Computed values

| crystal | space group | theory | result |
|---|---|---|---|
| Mg2Ni | #225 | r2SCAN meta-GGA | density of states within about 0.2 eV of the Fermi energy 0.373 states/eV per atom; average vF 7.922 10⁵ m/s; energy relative to the P6222 phase 254.4 meV/atom |
| MoPdGe2Si2 | R-3m | r²SCAN-L | density of states within about 0.2 eV of the Fermi energy 0.540 states/eV per atom |